{"formula": "Ga3AsSb2", "sg": "P3m1", "case": "under +3% of biaxial strain in the (0001) plane ({111} on the underlying cubic axes)", "xc": "DFT (r2SCAN)", "remark": "doubtful", "electronic DOS in a window of about ±0.4 eV centered on the Fermi energy [states/eV per atom]": 0.036}
{"formula": "Co2WVSi2", "sg": "Pmc21, #26", "xc": "DFT-LDA", "electronic DOS in a window of about ±0.4 eV centered on the Fermi energy [states/eV per atom]": 0.693}
{"formula": "B2 MgLi", "sg": "Pm-3m, #221", "xc": "LDA (VWN)", "electronic DOS in a window of about ±0.4 eV centered on the Fermi energy [states/eV per atom]": 0.418}
{"formula": "TiMo2NbN4", "sg": "P2/m, #10", "xc": "TPSS", "electronic DOS in a window of about ±0.4 eV centered on the Fermi energy [states/eV per atom]": 0.329}
{"formula": "Pt2ThSi2", "sg": "Immm, #71", "case": "ε_biaxial = -1.2%, strain plane (100)", "xc": "DFT (r2SCAN)", "electronic DOS in a window of about ±0.4 eV centered on the Fermi energy [states/eV per atom]": 0.469}
{"formula": "ZrHf2CN2", "sg": "Imm2, #44", "case": "neutral point defect V_C, 30-site supercell", "xc": "DFT (PBE)", "electronic DOS in a window of about ±0.4 eV centered on the Fermi energy [states/eV per atom]": 0.278}
{"formula": "In2Cu3Ag3", "sg": "Pmm2, #25", "case": "point defect Cd_In (site 2 of 2), Cd doping level: 12.5%", "xc": "DFT (PBEsol)", "electronic DOS in a window of about ±0.4 eV centered on the Fermi energy [states/eV per atom]": 0.262}
{"formula": "θ-TaN", "sg": "P-6m2", "xc": "DFT (PBEsol)", "electronic DOS in a window of about ±0.4 eV centered on the Fermi energy [states/eV per atom]": 0.058}
{"formula": "TaMoS2Se2", "sg": "P3m1", "case": "neutral Se-on-Mo antisite, 24-atom cell", "xc": "optB88-vdW", "electronic DOS in a window of about ±0.4 eV centered on the Fermi energy [states/eV per atom]": 0.499}
{"formula": "LaRhSi3", "sg": "I4mm", "case": "Sb substituting for Si (5-fold site), 1 in 15", "xc": "DFT (r2SCAN)", "remark": "doubtful: the average over energy may be far from the value at the Fermi level itself, and can even change the other way", "electronic DOS in a window of about ±0.4 eV centered on the Fermi energy [states/eV per atom]": 0.322}
{"formula": "CaAu2Cd", "sg": "Fm-3m", "xc": "DFT-LDA", "electronic DOS in a window of about ±0.4 eV centered on the Fermi energy [states/eV per atom]": 0.365}
{"formula": "Cs2TaCl6", "sg": "Fm-3m", "case": "Bi substituting for Ta, 1 in 4", "xc": "DFT-LDA", "remark": "doubtful: the average over energy may be far from the value at the Fermi level itself, and can even change the other way", "electronic DOS in a window of about ±0.4 eV centered on the Fermi energy [states/eV per atom]": 0.322}
{"formula": "PbInPt5", "sg": "P4/mmm, #123", "case": "neutral point defect V_In, 28-site supercell", "xc": "DFT (r2SCAN)", "remark": "doubtful", "electronic DOS in a window of about ±0.4 eV centered on the Fermi energy [states/eV per atom]": 0.625}
{"formula": "WNbS2Se2", "sg": "P-6m2, #187", "xc": "optB88-vdW", "electronic DOS in a window of about ±0.4 eV centered on the Fermi energy [states/eV per atom]": 0.393}
{"formula": "Al2CuIr", "sg": "Cmme, #67", "case": "point defect Cd_Al (12-fold site), at a (010) biaxial strain of +1.2% (ordered structure's axes), site fraction 1/16", "xc": "DFT (PBE)", "electronic DOS in a window of about ±0.4 eV centered on the Fermi energy [states/eV per atom]": 0.088}
{"formula": "MgIr2Si", "sg": "Fm-3m", "case": "neutral Si-on-Ir antisite, 32-atom cell", "xc": "revTPSS", "electronic DOS in a window of about ±0.4 eV centered on the Fermi energy [states/eV per atom]": 0.277}